First-principles data

DFT (LDA) gives lanthanum and tantalum co-doped tetragonal-phase HfO2 (P42/nmc), at 6.25% and 6.25% of cation sites, respectively (stress-free, one quasi-random Hf28La2Ta2O64 cell) (remark: not checked against measurements; the tetragonal cell is distorted, and is tetragonal only on average) a smallest pseudocubic lattice constant of 5.058 Å, a b_pc (a_pc ≤ b_pc ≤ c_pc) of 5.065 Å and a longest pseudocubic lattice constant of 5.124 Å. optB86b-vdW gives a 5-layer stack of MoS2 in AbA CaC BcB CaC AbA stacking (sites lettered from the bottom, anions in capitals) (remark: not checked against measurements) a V_2 − V_1 (mean electrostatic potential at each layer's atoms, layers numbered from the bottom) of 66.8 mV, a V_3 − V_2 (mean electrostatic potential at each layer's atoms, layers numbered from the bottom) of 58.5 mV, a V_4 − V_3 (mean electrostatic potential at each layer's atoms, layers numbered from the bottom) of -58.5 mV and a V_5 − V_4 (mean electrostatic potential at each layer's atoms, layers numbered from the bottom) of -66.8 mV.